Simulation summary

Na2H11PO8 [Pmn2_1, no. 31], under uniaxial strain of +3% in the [100] direction, other dimensions fixed; PET-OMat-S+D3(BJ) (machine-learned potential) (remark: without LO-TO splitting); highest phonon wavenumber at q = 0 (without LO–TO splitting): 3503 cm-1
NbSb6O12 [R-3, no. 148]; SevenNet-l3i5 (machine-learned potential) (remark: without LO-TO splitting); highest phonon wavenumber at q = 0 (without LO–TO splitting): 829 cm-1
Ag2AuSn4 [C2/m, no. 12]; r2SCAN (remark: without LO-TO splitting); highest phonon wavenumber at q = 0 (without LO–TO splitting): 147 cm-1
Rh3Tl4 [R-3m]; PET-OMat-S (machine-learned potential) (remark: without LO-TO splitting); highest phonon wavenumber at q = 0 (without LO–TO splitting): 135 cm-1